Computed values

Q: What does r2SCAN give for an In atom (bonded to 6 O; 3.76 Å from the defect) at an O vacancy holding one H (charge -1; as H on metal; the missing O was bonded to 4 In; nearest metals In at 1.9 Å, In at 2.2 Å, In at 2.3 Å, In at 2.7 Å and Zn at 2.9 Å) in a-In-Zn-O (cation ratio In:Zn = 1:2) (remark: such values missed their lab check, which had only other elements; a learned potential made the glass; it may ionize in a larger cell; metals trap two of the electrons, and in HSE06 such forms are almost never as stable as charge +1)?
A: The quadrupole coupling C_Q of ¹¹⁵In is 335 MHz and the field-gradient asymmetry η is 0.45.

Task: estimate the RPBE result for tungsten at the coincidence-lattice interface between Ru(0001) and the N-terminated (000-1) face of wurtzite-structure AlN (0.76 nm² of interface per solute atom, surface cell ratio 4:3, relative rotation 30°, residual AlN strain 0.5% / 0.5%) (remark: the same calculation in r2SCAN missed its lab check; an idealized interface, with no sites tried inside the AlN; includes a transfer of charge that parted faces wouldn't have).
Answer: Rice-Wang change in the work of separation per solute atom (negative if embrittling) (solute on the AlN fracture surface) -1.46 eV

Task: estimate the HSE06 result for Al on Hf's site in monoclinic HfO2 (P21/c) (charge 0, spin 1/2, about C1 symmetry, nucleus: O with 3 Hf at 2.03 to 2.16 Å, 2.94 Å from the atom with the most spin) (remark: a lower, rearranged state exists).
Answer: principal ¹⁷O hyperfine value (smallest in size) 0.23 MHz, principal ¹⁷O hyperfine value (middle in size) 0.50 MHz, principal ¹⁷O hyperfine value (largest in size) -12.0 MHz and core-polarization part of the isotropic ¹⁷O hyperfine coupling 3.32 MHz

Task: estimate the r2SCAN ΔSCF on r2SCAN+rVV10 geometries result for a Br atom (no bond to the surface; accepting 3 H bonds from N) of reacted HBr (split into Br (with no bond to the surface) and H (on N)) on AlN(0001) with NH2 (θ = 3/4) and NH3 (θ = 1/4) coadsorbed on separate top-layer Al atoms (coverage 1.00 × 10¹⁴ cm⁻²) (remark: its lab check passed, but had no case like this; the slab has an unscreened polarization field; the slab's own field lowers the top's lines by roughly 0.55 eV against the substrate's; other products may be lower).
Answer: core-level Br 3d5/2 binding energy (from the vacuum level of the adsorbate-free surface, calibrated to one measured line) 71.16 eV

Task: estimate the r2SCAN+rVV10//rev-vdW-DF2 result for the elementary step CH2CH* + * → CH2* + CH* on Ru(10-15) (remark: not checked against measurements).
Answer: reaction energy (each species adsorbed separately) -0.46 eV

Q: What does rev-vdW-DF2 give for CH3CHCC adsorbed on Co/Si-terminated CoSi2(110) (remark: this method missed its lab check)?
A: The formation energy (against CH4(g) and H2(g)) is 4.61 eV.

Q: What does r2SCAN give for a Zn atom (bonded to 4 O; 3.98 Å from the defect) at an O vacancy holding one H (charge -1; as H on metal; the missing O was bonded to 2 Ga and 1 Zn; nearest metals Ga at 1.8 Å, Ga at 1.9 Å, Zn at 2.4 Å, Zn at 3.1 Å and Zn at 3.3 Å) in low-density non-crystalline InGaZnO4 (mass density 5.24 g/cm³) (remark: such values missed their lab check; a learned potential made the glass; metals trap two of the electrons, and in HSE06 such forms are almost never as stable as charge +1)?
A: The quadrupole coupling C_Q of ⁶⁷Zn is -15.7 MHz and the field-gradient asymmetry η is 0.31.

Q: What does PBE0-D3(BJ)/SMD//B3LYP-D4 give for the attack of HF2⁻, accompanied by NH4⁺, that cleaves the Ga–O bond of Ga(OH)2(H2O)-OGa(OH)2(H2O) (a molecular model of Ga2O3) in water (reactants plus 3 explicit H2O, preformed etchant complex conc. 1 M, incoming group attaches to the metal first) (remark: this method missed its lab check; includes the metal's uptake of water; the metal may hold too few waters; forms with a further bridge, which can be much lower, were left out)?
A: The Gibbs energy of the reactant complex relative to the separated reactants (25 °C) is -20.4 kJ/mol, the Gibbs energy of the first transition state relative to the separated reactants (Ga-F forms, 25 °C) is 10.4 kJ/mol, the Gibbs energy of the first intermediate relative to the separated reactants (with the bond whole and a new group other than water on the metal, 25 °C) is -22.1 kJ/mol, the Gibbs energy of the second transition state relative to the separated reactants (Ga-F forms, 25 °C) is -2.3 kJ/mol, the Gibbs energy of the second intermediate relative to the separated reactants (with the bond whole and a new group other than water on the metal, 25 °C) is -41.0 kJ/mol and the Gibbs energy of the third transition state relative to the separated reactants (Ga-O breaks, 25 °C) is -14.8 kJ/mol.

Task: estimate the rev-vdW-DF2//r2SCAN+rVV10 result for the etch step (*Ge)GeF3 + HF(g) + NH3(g) → *GeH + GeF4(g) + NH3(g) (HF breaking the last Ge-Ge back bond, with NH3 as the proton's relay; once the site has reacted with 2 HF) on Ge(110) with one H on each top Ge atom (1.36 nm² surface cell) (remark: not checked against measurements).
Answer: co-adsorption energy of both molecules before reaction (negative if bound) -1.04 eV, reaction energy (from the separated reactants to the separated products) -0.30 eV, reaction energy (from the separated reactants to the adsorbed products, before desorption) -0.68 eV and desorption energy of both gaseous products 0.37 eV

Task: estimate the CCSD(T)//ωB97X-D3(BJ) result for the EI fragmentation AlCl2(OH) + e⁻ → [OH]⁺ + AlCl2 + 2e⁻ (gas phase) (remark: not checked against measurements).
Answer: thermochemical threshold energy at 0 K 18.41 eV

Q: What does ωB97M-V//r2SCAN+rVV10 give for the reaction OH* + BuNH2 → C4H10N* + H2O (BuNH2 = butylamine) on a-SiO2 with an OH site density of 4.1 sites/nm² (1.45 nm² supercell) (remark: r2SCAN+rVV10 missed its lab check on barriers; a lower path may exist; one patch of a glass that a learned potential made; the slab has a lower form)?
A: The activation barrier (from the adsorbed state) is 1.69 eV and the transition-state energy (relative to the separated reactants) is 0.46 eV.

Task: estimate the LAK on r2SCAN geometries result for Ge (Fd-3m) with C on 3.12% of the Ge sites (1.4×10²¹ cm⁻³) (periodic array of neutral dopants, at the undoped r2SCAN lattice, no spin-orbit coupling, conduction band edge taken at L) (remark: not checked against measurements).
Answer: number of free carriers per dopant in the host's bands 0.00

Q: What does harmonic transition-state theory on rev-vdW-DF2 give for the dissociation step CH2CC(ad) → CH2C(ad) + C(ad) on β-Mo2N(001) with mixed Mo/N termination (remark: this method missed its lab check on barriers; the program warned about an electronic state)?
A: The log10 of the forward rate constant in s⁻¹ (200 °C) is -3.6, the log10 of the forward rate constant in s⁻¹ (300 °C) is -0.5 and the log10 of the forward rate constant in s⁻¹ (400 °C) is 1.7.

Q: What does r2SCAN+rVV10 give for one Ne atom in amorphous SiCN:H with a hydrogen content of 39 at.% (simulation cell Si36N22C28H54) (transition state at the bottleneck of one simulation cell, in a ring of 13 Si, 10 C and 3 N atoms, centered 2 Å from the nearest atom of the unperturbed glass, shortest contact Ne–H 2.12 Å) (remark: the glass is a bond-switching model)?
A: The Bader charge of Ne is -0.03 e, the largest displacement of an atom of the glass is 0.48 Å and the strain energy of the glass is 0.07 eV.

Task: estimate the ωB97M-V/SMD//B3LYP-D4 result for Ge-Si bond oxidation in an aqueous medium with HO2⁻ as the oxidant (SiGe represented by a Ge(SiH3)(OH)2-SiH3 cluster) (multi-step oxidation in 1 M etchant, no added explicit water molecules) (remark: this method missed its lab check; with so few waters the separated reactants lie too high, so the etchant seems too reactive; ωB97M-V's barriers for Ge and SiGe are far above those from measured etch rates).
Answer: gas-phase electronic part of the Gibbs energy barrier at 25 °C 67.3 kJ/mol, continuum solvation part of the Gibbs energy barrier at 25 °C -19.3 kJ/mol, zero-point part of the Gibbs energy barrier at 25 °C -8.2 kJ/mol, thermal enthalpy part of the Gibbs energy barrier at 25 °C 2.4 kJ/mol and entropic (-TΔS) part of the Gibbs energy barrier at 25 °C -5.3 kJ/mol

Task: estimate the r2SCAN+rVV10 result for rock-salt GaN doped with 8.33 at.% Yb (cation basis) (zero stress, one Ga44Yb4N48 special quasirandom structure (SQS)).
Answer: volume per cation site 19.45 Å³

Q: What does r2SCAN with HSE06 band edges give for W at the Ga position in ordered Ga0.125Al0.875N (Cm) (ordered phase of the alloy)?
A: The highest stable charge is 3 e.

Task: estimate the PBEsol on r2SCAN geometries result for the I1 stacking fault on (0001) in Y (P63/mmc) (remark: not checked against measurements).
Answer: fault energy 16.1 mJ/m²

Q: What does transition-state theory on rev-vdW-DF2//r2SCAN+rVV10 give for the reaction GaMe3 → C3H8Ga* + H* (by C-H scission; GaMe3 = trimethylgallium) at a full inhibitor layer of butanethiol (bound by BuSH → C4H9S* + ½ H2; 5.9 per nm²), less one molecule per cell, on bare Mo(110) (1.54 nm² cell, gas at 10 Pa) (remark: not checked against measurements; assumes that the H is carried off; from a constrained structure, not a true saddle; other bonds change too; the top may be a constrained point on the way into the layer; with estimated vibrations)?
A: The log10 of the net rate per site in s⁻¹, ignoring competing reactions (150 °C) is -9.8, the log10 of the net rate per site in s⁻¹, ignoring competing reactions (250 °C) is -7.9 and the log10 of the net rate per site in s⁻¹, ignoring competing reactions (350 °C) is -6.6.

Q: What does r2SCAN + spin-orbit coupling give for full-Heusler Ni2HfSn (Fm-3m) (r2SCAN structure)?
A: The ballistic conductance per area (across the (001) plane) is 0.529 ×10¹⁵ S/m², the ballistic conductance per area (across the (110) plane) is 0.544 ×10¹⁵ S/m² and the ballistic conductance per area (across the (111) plane) is 0.571 ×10¹⁵ S/m².

Q: What does binary-encounter-Bethe (BEB) theory on Hartree-Fock orbitals with an ωB97M-V threshold give for gaseous WCl4 (name: tungsten tetrachloride) (remark: not checked against measurements; Hartree-Fock's electronic state may differ from DFT's)?
A: The peak total electron-impact ionization cross section is 16.0 Å² and the electron energy at the peak of the ionization cross section is 72 eV.

Q: What does DD-RSH-CAM give for As on O's site in ZrSiO4 (I41/amd)?
A: The distance from the As atom to its nearest neighbour, Si (charge 0) is 2.12 Å, the displacement of the As atom from the lattice site (charge 0) is 0.23 Å, the distance from the As atom to its nearest neighbour, Si (charge -1) is 2.08 Å and the displacement of the As atom from the lattice site (charge -1) is 0.49 Å.

Q: What does r2SCAN with HSE06 band edges give for Sb at the Si position in α-Si3N4 (substitutional on Wyckoff letter c (multiplicity 6), nitrogen coordination number 4, mean neighbour distance 1.74 Å) (remark: such peaks were too low in GaN; this method missed its lab check on levels)?
A: The emission peak if radiative (electron capture at charge 0) is 1.39 eV.

Task: estimate the r2SCAN+rVV10 result for an O atom (bonded to H and C; donating an H bond to O) of gaseous trifluoroacetylacetone (enol) (Htfac) (isolated gas-phase molecule).
Answer: bond length O-H 1.02 Å, bond length O-C 1.31 Å and hydrogen-bond length from H to its acceptor (donated to O) 1.55 Å